DFT results

We ran AM05 on NiPtGeSi in Pm, no. 6 and found that its electronic density of states near the Fermi level (within about 0.2 eV) is 0.271 states/eV per atom.